Calculated properties

Hf3SnC2 [P63/mmc] by r2SCAN -> energy width of the hyperbolic regime 0.00 eV, chroma C* 3, color coordinate L* 76, a* (CIE 1976 L*a*b*) 2, yellowness (b*) 3, lowest principal plasma energy 3.99 eV
rhombohedral ScHCl [R-3m, #166] by r2SCAN+rVV10 -> energy width of the hyperbolic regime 0.17 eV, chroma C* 15, color coordinate L* 63, a* (CIE 1976 L*a*b*) 9, yellowness (b*) -12, planar-surface α_s 67 %
tetragonal CaLuPd2 intermetallic [P4/mmm, #123] by r2SCAN -> energy width of the hyperbolic regime 0.00 eV, chroma C* 20, color coordinate L* 83, a* (CIE 1976 L*a*b*) 3, yellowness (b*) 20, lowest principal plasma energy 5.81 eV
rhombohedral Li2Mg2In intermetallic [R-3m, #166] by r2SCAN -> energy width of the hyperbolic regime 0.00 eV, chroma C* 7, color coordinate L* 86, a* (CIE 1976 L*a*b*) -4, yellowness (b*) -6, lowest principal plasma energy 4.78 eV
tetragonal ordered PtIn1.5Ga0.5 [P42/mcm, #132] by r2SCAN+rVV10 -> energy width of the hyperbolic regime 0.00 eV, chroma C* 29, color coordinate L* 85, a* (CIE 1976 L*a*b*) 5, yellowness (b*) 29, lowest principal plasma energy 7.30 eV
LiSrBi2I [P4/nmm] by r2SCAN+rVV10 -> energy width of the hyperbolic regime 1.37 eV, chroma C* 14, color coordinate L* 83, a* (CIE 1976 L*a*b*) -1, yellowness (b*) 14, lowest principal plasma energy 0.35 eV
cubic platinum zinc germanide (PtZnGe) [F-43m, #216] by r2SCAN -> energy width of the hyperbolic regime 0.00 eV, chroma C* 37, color coordinate L* 87, a* (CIE 1976 L*a*b*) -1, yellowness (b*) 37, lowest principal plasma energy 7.91 eV
CaGaGe [P63/mmc] by r2SCAN -> energy width of the hyperbolic regime 0.00 eV, chroma C* 2, color coordinate L* 77, a* (CIE 1976 L*a*b*) 1, yellowness (b*) 1, lowest principal plasma energy 1.84 eV
SrBi2 [Cmcm] by r2SCAN -> energy width of the hyperbolic regime 0.73 eV, chroma C* 7, color coordinate L* 76, a* (CIE 1976 L*a*b*) 7, yellowness (b*) 0.00, lowest principal plasma energy 1.43 eV
cubic Laves phase NaPt2 by r2SCAN -> energy width of the hyperbolic regime 0.00 eV, chroma C* 8, color coordinate L* 89, a* (CIE 1976 L*a*b*) -2, yellowness (b*) 7, lowest principal plasma energy 5.55 eV
orthorhombic LiZn2 intermetallic [Cmcm, #63] by r2SCAN -> energy width of the hyperbolic regime 0.00 eV, chroma C* 5, color coordinate L* 83, a* (CIE 1976 L*a*b*) 1, yellowness (b*) 5, lowest principal plasma energy 6.50 eV
Mg2Pt2Sn [P3m1] by r2SCAN -> energy width of the hyperbolic regime 0.00 eV, chroma C* 3, color coordinate L* 77, a* (CIE 1976 L*a*b*) -2, yellowness (b*) -2, lowest principal plasma energy 6.06 eV
Sc4NiPt3 [Im-3m] by r2SCAN -> energy width of the hyperbolic regime 0.00 eV, chroma C* 31, color coordinate L* 74, a* (CIE 1976 L*a*b*) -2, yellowness (b*) 31, lowest principal plasma energy 6.67 eV
MgAlB [F-43m] by r2SCAN -> energy width of the hyperbolic regime 0.00 eV, chroma C* 7, color coordinate L* 68, a* (CIE 1976 L*a*b*) 1, yellowness (b*) -7, planar-surface α_s 64 %
trigonal BiSbTe2 [P3m1, #156] by r2SCAN -> energy width of the hyperbolic regime 0.00 eV, chroma C* 4, color coordinate L* 85, a* (CIE 1976 L*a*b*) -1, yellowness (b*) -4, planar-surface α_s 40 %
hexagonal thallium bismuth zirconium chloride (TlBiZr2Cl4) [P-6m2, #187] by r2SCAN+rVV10 -> energy width of the hyperbolic regime 0.40 eV, chroma C* 9, color coordinate L* 67, a* (CIE 1976 L*a*b*) 0.00, yellowness (b*) -9, lowest principal plasma energy 0.31 eV